First-principles data

wurtzite aluminum nitride, oxygen-for-nitrogen substitution (O_N), relaxed off-site O configuration, -1 charge state by PBEsol -> distance from O to Al (the nearest Al among the neighbors of O and of its starting site) 1.76 Å, stretching force constant between O and Al (the nearest Al among the neighbors of O and of its starting site) 14.5 eV/Å², distance from O to Al (the 2nd to 3rd nearest Al among the neighbors of O and of its starting site) 1.84 Å, stretching force constant between O and Al (the 2nd to 3rd nearest Al among the neighbors of O and of its starting site) 8.6 eV/Å², distance from O to Al (the 4th nearest Al among the neighbors of O and of its starting site) 2.79 Å, stretching force constant between O and Al (the 4th nearest Al among the neighbors of O and of its starting site) 0.5 eV/Å²